Simulation summary

Ca3MgS4 (P4/mmm)
functional: r2SCANh
volume: 21.9 Å³ per atom

ZnBe4Te5 (R3m)
functional: HSE06 hybrid DFT
theoretical least direct gap: 3.15 eV

Heusler Co2MnSn
functional: r2SCAN meta-GGA
net moment: 1.30 μB per atom
observed: saturation moment per atom = 1.27 μB

Cs4BaSr3Sb3AsO12 (R3), temperature: 300
functional: Boltzmann equation in r2SCAN
mean lattice thermal conductivity in r2SCAN at 300 K: 0.38 W/(m K)
lattice thermal conductivity in its worst direction at 300 K by the Boltzmann equation in r2SCAN: 0.36 W/(m K)
ratio of the best direction's lattice thermal conductivity to the worst's at 300 K by the Boltzmann equation in r2SCAN: 1.09
mean width of the phonons, as a share of their frequency, at 300 K by the Boltzmann equation in r2SCAN: 7.27 %
share of the lattice thermal conductivity that is tunnelling between modes at 300 K by the Boltzmann equation in r2SCAN: 56.54 %